Computed values

r²SCAN with spin–orbit coupling run on novgorodovaite (Ca2(C2O4)Cl2·2H2O), hole-type charge carriers (remark: The holes are so heavy that they may hop rather than move in bands, which the calculation assumes) finished: thermoelectric power (TEP) at 600 K with doping of 1e+18 per cubic centimetre = 816 uV/K, thermoelectric power (TEP) at 600 K with doping of 1e+19 per cubic centimetre = 617 uV/K, thermoelectric power (TEP) at 600 K with doping of 1e+20 per cubic centimetre = 418 uV/K, thermoelectric power (TEP) at 600 K with doping of 1e+21 per cubic centimetre = 217 uV/K
HSE06 with spin–orbit coupling run on ZrCu2P2 (space group P-3m1), electron carriers finished: thermoelectric power (TEP) at 600 K with doping of 1e+18 per cubic centimetre = -4 uV/K, thermoelectric power (TEP) at 600 K with doping of 1e+19 per cubic centimetre = -4 uV/K, thermoelectric power (TEP) at 600 K with doping of 1e+20 per cubic centimetre = -5 uV/K, thermoelectric power (TEP) at 600 K with doping of 1e+21 per cubic centimetre = -10 uV/K
r²SCAN with spin–orbit coupling run on InS (space group Pnnm), holes finished: thermoelectric power (TEP) at 600 K with doping of 1e+18 per cubic centimetre = 595 uV/K, thermoelectric power (TEP) at 600 K with doping of 1e+19 per cubic centimetre = 398 uV/K, thermoelectric power (TEP) at 600 K with doping of 1e+20 per cubic centimetre = 210 uV/K, thermoelectric power (TEP) at 600 K with doping of 1e+21 per cubic centimetre = 81 uV/K
r²SCAN with spin–orbit coupling run on potassium tetrafluoroaluminate (space group P4/mmm), hole-type charge carriers (remark: The holes are so heavy that they may hop rather than move in bands, which the calculation assumes) finished: thermoelectric power (TEP) at 600 K with doping of 1e+18 per cubic centimetre = 887 uV/K, thermoelectric power (TEP) at 600 K with doping of 1e+19 per cubic centimetre = 689 uV/K, thermoelectric power (TEP) at 600 K with doping of 1e+20 per cubic centimetre = 490 uV/K, thermoelectric power (TEP) at 600 K with doping of 1e+21 per cubic centimetre = 293 uV/K